Simulation summary

compound & space group & system & functional & remark & result \\
\hline
SrMgZn2 & Amm2 & - & WC & - & average DOS within approximately ±0.2 eV of the Fermi level 0.507 states/eV per atom; average electron speed at the Fermi level 5.897 10⁵ m/s \\
monoclinic HfO$_{4}$ScTi$_{2}$ & P2/m & on the lattice of ScHfTi2N4 & MS0 & - & average DOS within approximately ±0.2 eV of the Fermi level 0.471 states/eV per atom \\
Mo2GaC MAX phase & P63/mmc & +2% biaxial strain in the (0001) plane, other dimensions held & DFT (r2SCAN) & - & average DOS within approximately ±0.2 eV of the Fermi level 0.567 states/eV per atom; E(ε) − E(0) 13.05 meV atom⁻¹; average in-plane stress (tensile positive) 7.597 GPa \\
tetragonal AgAlCu & I4mm & - & hybrid DFT (HSE06) & - & average DOS within approximately ±0.2 eV of the Fermi level 0.178 states/eV per atom; average electron speed at the Fermi level 13.20 10⁵ m/s \\
tetragonal Sn$_{2}$YZn & P4/nmm & +1% biaxial strain in the (001) plane, other dimensions held & r2SCAN+SOC & - & average DOS within approximately ±0.2 eV of the Fermi level 0.373 states/eV per atom; E(ε) − E(0) 2.344 meV atom⁻¹; average in-plane stress (tensile positive) 1.572 GPa \\
V2NbMo & P4/mmm & - & DFT (r2SCAN) & - & average DOS within approximately ±0.2 eV of the Fermi level 1.308 states/eV per atom; average electron speed at the Fermi level 4.076 10⁵ m/s \\
hexagonal Co$_{4}$FeMn & P6/mmm & +2.4% uniaxial strain along [0001], other dimensions held & DFT (PBEsol) & doubtful & average DOS within approximately ±0.2 eV of the Fermi level 0.971 states/eV per atom; spin polarisation of the electronic states near the Fermi level -40.48 %; maximum local spin moment 2.945 Bohr magnetons; E(ε) − E(0) 6.824 meV atom⁻¹; σ (uniaxial, tension positive) 8.096 GPa \\
Ru3Al & Fm-3m & on the lattice of Fe3Al & revTPSS & - & average DOS within approximately ±0.2 eV of the Fermi level 0.943 states/eV per atom; average electron speed at the Fermi level 2.267 10⁵ m/s \\